1. polar orthorhombic (Pca21) ZrO2 with Sc on 6.25% of the cation sites and compensating vacancies on 1.56% of the O sites, (111) film at -1% biaxial strain, one quasi-random Zr30Sc2O63 cell, lowest unconstrained path found for polarization reversal in 32 formula units: HSE06 on r²SCAN+rVV10 geometries theoretical bandgap energy (at the transition state) 5.3 eV
2. AlH(N(CH3)2) adsorbed on Al-terminated θ-CuAl2(001): rev-vdW-DF2 net atoms-in-molecules (AIM) charge of the adsorbate 0.11 e, work-function difference between the surface with and without the adsorbate, one adsorbate per 1.46 nm² -0.05 eV, largest harmonic frequency of the adsorbed species 2992 cm⁻¹
3. tantalum heminitride (P-31m, #162), Cl trapped at a vacancy of N, lowest-energy N site, Cl coordinated by 6 Ta, vacancy formation energy included, Cl referenced to Cl2 gas and N to the pure element: RPBE on rescaled r²SCAN geometries (remark: not checked against measurements) E_sol (no ZPE) 5.95 eV, dissolution energy with r2SCAN zero-point correction 6.00 eV
4. wurtzite AlN(0001) thin-film capacitor with its top and bottom Pt(110) electrodes shorted together, 8 cation layers, mismatch taken up by straining the fcc Pt, abrupt interfaces, no domain walls, layers counted from the electrode the polarization points away from: r²SCAN+rVV10 (remark: not checked against measurements; an electrode reconstructed) out-of-plane polar cation–anion displacement δ_z in cation plane 7 0.59 Å, out-of-plane polar cation–anion displacement δ_z in cation plane 8 0.61 Å
5. amorphous InGaZnO4 of low density (4.75 g/cm³), Ga atom (bonded to 4 O; 3.20 Å from the defect) at interstitial H (charge -1; as H on metal; nearest metals In at 1.9 Å, In at 2.1 Å, In at 2.8 Å, In at 2.8 Å and Zn at 2.9 Å): HSE06 on r²SCAN geometries (remark: such values missed their lab check; a learned potential made the glass; the structure isn't a minimum in HSE06; usually not the lowest form at this charge) C_Q(⁷¹Ga) 20.8 MHz
6. gas-phase reaction AlBr3 + H2S → AlBr2(SH) + HBr: transition-state theory on CCSD(T)//ωB97M-V (remark: not checked against measurements; the saddle lies below the separated products; the barrier from the reactants' complex may be much higher) lg(k′/s⁻¹) at 200 °C and 100 Pa coreactant partial pressure, pseudo-first-order 0.3, lg(k′/s⁻¹) at 300 °C and 100 Pa coreactant partial pressure, pseudo-first-order 0.7, lg(k′/s⁻¹) at 400 °C and 100 Pa coreactant partial pressure, pseudo-first-order 1.0
7. amorphous SiO2 with 4.1 Si-CH3 per nm², O atom (in O4Ru; bonded to Ru, and to C of the surface) of reacted RuO4 (turned into CH3O4Ru (with CH3 from the slab, on Si)), coverage 0.69 per nm²: HSE06 ΔSCF on r²SCAN+rVV10 geometries (remark: not checked against measurements; one small patch, and a learned potential made the glass; other products may be lower; less sure, as electrons probably drifted into a level that the hole pulls down) chemical shift ΔE_b of the oxygen 1s binding energy relative to oxygen bonded to ruthenium in RuO4 vapour -1.83 eV
8. gas-phase reaction LaCp2(NEt2) → LaCp2 + NEt2: r²SCAN-D4//PBE0-D3(BJ) (remark: not checked against measurements) bond dissociation enthalpy at 298 K 318.7 kJ mol⁻¹
9. gas-phase dissociative electron attachment e⁻ + SiMe2(OH) → SiMe2⁻ + OH: ωB97M-V//ωB97X-D3(BJ) (remark: not checked against measurements) minimum energy thermochemically required for the reaction at 0 K 3.85 eV
10. Mo(110) (clean surface), reaction [C4H9O3P]H* + MoCl5 → [C4H9O3P]MoCl4* + HCl at a full inhibitor layer of butylphosphonic acid (bound by BuPO3H2 → PC4H10O3* + ½ H2; 5.9 per nm²), less one molecule per cell,, surface cell area 1.54 nm², p = 10 Pa: transition-state theory on r²SCAN+rVV10 (remark: not checked against measurements; each molecule is taken to wait as the bound ion; from a constrained structure, not a true saddle; the adsorbed precursor is ionized, so this holds only at about one per cell; the reference layer relaxed to a lower form; with estimated vibrations) common logarithm of the net per-site reaction rate in s⁻¹ at 250 °C, competition from other reactions ignored -12.1, common logarithm of the net per-site reaction rate in s⁻¹ at 400 °C, competition from other reactions ignored -6.8, common logarithm of the net per-site reaction rate in s⁻¹ at 550 °C, competition from other reactions ignored -3.4
11. intermediate minimum on the potential energy surface for the gas-phase ligand exchange Ti(CH3)Cl3 + AlH3 → TiHCl3 + AlH2(CH3), singlet spin state, old bonds retained alongside the new: PBE0-D3(BJ)//ωB97X-D3(BJ) (remark: not checked against measurements) relative enthalpy at 298 K (vs. separated reactants) -54.5 kJ mol⁻¹
12. gaseous B(iBu)3: PBE0-D3(BJ) r(B-C) between the central atom and the ligand 1.576 Å, q(B) of the central atom, IAO 0.35 e, central-atom B charge from Bader charge analysis 1.98 e